First-principles data

formula, symmetry, system, method, electronic dielectric constant supplied to AMSET
Bi4CoRh3Te4, #146, "temperature: 600, bands: hse06, carriers: holes, doping: 19", perturbation theory (r²SCAN), 33.9
Ag3CuSi2Te6, #2, -, perturbation theory (r²SCAN), 9.6
NaCu2AsSe4, #121, "temperature: 600, bands: hse06, carriers: holes, doping: 19", perturbation theory (r²SCAN), 11.9
GeSbSe, #52, "temperature: 600, bands: hse06, carriers: electrons, doping: 19", perturbation theory (r²SCAN), 10.3
NaMgAs, P4/nmm, "temperature: 900, bands: hse06, carriers: holes, doping: 19", perturbation theory (r²SCAN), 6.6
AgCu2TaSe4, #111, "temperature: 600, bands: hse06, carriers: holes, doping: 19", perturbation theory (r²SCAN), 6.0
HgAsP, #33, "temperature: 600, bands: hse06, carriers: holes, doping: 19", perturbation theory (r²SCAN), 12.9
Zn4SiO6, #143, "temperature: 300, bands: hse06, carriers: electrons, doping: 19", perturbation theory (r²SCAN), 3.3
Sb2Te3, Pnma, "temperature: 600, bands: hse06, carriers: electrons, doping: 19", perturbation theory (r²SCAN), 24.9
CdSb2O4, #135, "temperature: 900, bands: hse06, carriers: holes, doping: 19", perturbation theory (r²SCAN), 4.1
ordered Hg0.5Cd0.25Zn0.25Te, #121, "temperature: 600, bands: hse06, carriers: holes, doping: 19", perturbation theory (r²SCAN), 10.6
BaAgScTe3, #62, "temperature: 600, bands: hse06, carriers: electrons, doping: 19", perturbation theory (r²SCAN), 8.7
Sn2TeS, Pmn21, "temperature: 900, bands: hse06, carriers: holes, doping: 19", perturbation theory (r²SCAN), 16.5
BaSn7S8, #8, "temperature: 600, bands: hse06, carriers: holes, doping: 19", perturbation theory (r²SCAN), 10.3
CuZn2Au3Si2Te8, #3, -, perturbation theory (r²SCAN), 6.0
ordered GeTe0.75S0.25, #166, "temperature: 600, bands: hse06, carriers: electrons, doping: 19", perturbation theory (r²SCAN), 21.6
CuAuAs2Te2, #9, "temperature: 600, bands: hse06, carriers: electrons, doping: 19", perturbation theory (r²SCAN), 28.1
Sc3Cu3Sb4, #220, "temperature: 300, bands: hse06, carriers: holes, doping: 19", perturbation theory (r²SCAN), 29.5
BiCdTeI3, P3m1, "temperature: 900, bands: hse06, carriers: electrons, doping: 19", perturbation theory (r²SCAN), 6.8
Mg7Sn2Sb2, Fd-3m, "temperature: 300, bands: hse06, carriers: electrons, doping: 19", perturbation theory (r²SCAN), 12.2
CaBiTe4, P-3m1, "temperature: 600, bands: hse06, carriers: holes, doping: 19", perturbation theory (r²SCAN), 15.8
CdZnSb2, P21/c, "temperature: 600, bands: hse06, carriers: holes, doping: 19", perturbation theory (r²SCAN), 21.9
CaMo2O4, P-1, "temperature: 900, bands: hse06, carriers: electrons, doping: 19", perturbation theory (r²SCAN), 8.8
TaCoGe, #216, "temperature: 300, bands: hse06, carriers: holes, doping: 19", perturbation theory (r²SCAN), 18.2